Simulation summary

r2SCAN gives Al₃Zn₂Ag₆ in R3̄m an average net Bader charge per Ag atom of -0.41 e, an average net Bader charge per Zn atom of 0.20 e and an average net Bader charge per Al atom of 0.69 e.
r2SCAN gives Nb₂LaFrO₇ in P4/mmm an average net Bader charge per Fr atom of 0.91 e, an average net Bader charge per La atom of 2.20 e, an average net Bader charge per Nb atom of 2.84 e and an average net Bader charge per O atom of -1.26 e.
r2SCAN+rVV10 gives Y₆Sb₂As₃Te in C2/m an average net Bader charge per Y atom of 1.77 e, an average net Bader charge per Sb atom of -1.75 e, an average net Bader charge per As atom of -1.90 e and an average net Bader charge per Te atom of -1.41 e.
r2SCAN predicts that Ru₃Y₂Si₅ in P4/mnc has an average net Bader charge per Y atom of 1.68 e, an average net Bader charge per Ru atom of -1.03 e and an average net Bader charge per Si atom of -0.06 e.
r2SCAN+rVV10 gives KLaHg2Cl8 in P-1 an average net Bader charge per K atom of 0.86 e, an average net Bader charge per La atom of 2.12 e, an average net Bader charge per Hg atom of 0.95 e and an average net Bader charge per Cl atom of -0.61 e.
r2SCAN predicts that CuNa₃F₇ in Cm has an average net Bader charge per Na atom of 0.91 e, an average net Bader charge per Cu atom of 1.76 e and an average net Bader charge per F atom of -0.64 e.
r2SCAN gives WCoSi in Pnma an average net Bader charge per W atom of 0.65 e, an average net Bader charge per Co atom of -0.55 e and an average net Bader charge per Si atom of -0.10 e.
r2SCAN gives V₄N₃ in I4/mmm an average net Bader charge per V atom of 1.30 e and an average net Bader charge per N atom of -1.73 e.
r2SCAN predicts that LiNaB₄O₇ in Fdd2 has an average net Bader charge per Na atom of 0.90 e, an average net Bader charge per Li atom of 0.91 e, an average net Bader charge per B atom of 2.43 e and an average net Bader charge per O atom of -1.64 e.
r2SCAN+rVV10 gives Cd₂Br₃Cl in Pm an average net Bader charge per Cd atom of 1.11 e, an average net Bader charge per Br atom of -0.53 e and an average net Bader charge per Cl atom of -0.62 e.
r2SCAN gives orthorhombic LaS₂ an average net Bader charge per La atom of 1.92 e and an average net Bader charge per S atom of -0.96 e.
r2SCAN gives IrMn₃Zr₂ in R3̄m an average net Bader charge per Zr atom of 1.39 e, an average net Bader charge per Mn atom of -0.19 e and an average net Bader charge per Ir atom of -2.23 e.
r2SCAN+rVV10 predicts that C₈H₁₄O₄ in P2₁/c has an average net Bader charge per C atom of 0.52 e, an average net Bader charge per H atom of 0.04 e and an average net Bader charge per O atom of -1.17 e.
r2SCAN+U gives V₂Ga₂O₇ in C2/c an average net Bader charge per Ga atom of 2.01 e, an average net Bader charge per V atom of 2.18 e and an average net Bader charge per O atom of -1.20 e.
r2SCAN+U gives MnCeCsO₃ in Cmcm an average net Bader charge per Cs atom of 0.82 e, an average net Bader charge per Ce atom of 2.04 e, an average net Bader charge per Mn atom of 1.34 e and an average net Bader charge per O atom of -1.40 e.
r2SCAN+rVV10 predicts that Y2Sc4Te9 in P-3c1 has an average net Bader charge per Y atom of 1.85 e, an average net Bader charge per Sc atom of 1.70 e and an average net Bader charge per Te atom of -1.17 e.
r2SCAN predicts that NbMo4 in C2/m has an average net Bader charge per Nb atom of 0.55 e and an average net Bader charge per Mo atom of -0.14 e.
r2SCAN gives Sr2Ge3O8 in P21/c an average net Bader charge per Sr atom of 1.69 e, an average net Bader charge per Ge atom of 2.44 e and an average net Bader charge per O atom of -1.33 e.
r2SCAN gives TlAsO4 in Cmcm an average net Bader charge per Tl atom of 1.79 e, an average net Bader charge per As atom of 2.82 e and an average net Bader charge per O atom of -1.15 e.
r2SCAN predicts that Zr12Zn3Al in P4/mmm has an average net Bader charge per Zr atom of 0.46 e, an average net Bader charge per Zn atom of -1.39 e and an average net Bader charge per Al atom of -1.28 e.
r2SCAN predicts that Mo₄BiAgO₁₄ in I4 has an average net Bader charge per Ag atom of 0.83 e, an average net Bader charge per Bi atom of 2.22 e, an average net Bader charge per Mo atom of 2.72 e and an average net Bader charge per O atom of -1.00 e.
r2SCAN+rVV10 gives GaLa₂Se in Cmcm an average net Bader charge per La atom of 1.41 e, an average net Bader charge per Ga atom of -1.29 e and an average net Bader charge per Se atom of -1.52 e.
r2SCAN predicts that In₃Pt₄Ba₂Ge in P4̄m2 has an average net Bader charge per Ba atom of 1.33 e, an average net Bader charge per Pt atom of -1.14 e, an average net Bader charge per In atom of 0.58 e and an average net Bader charge per Ge atom of 0.14 e.
r2SCAN gives CdPdRh2O6 in Cmmm an average net Bader charge per Cd atom of 1.33 e, an average net Bader charge per Pd atom of 1.03 e, an average net Bader charge per Rh atom of 1.62 e and an average net Bader charge per O atom of -0.93 e.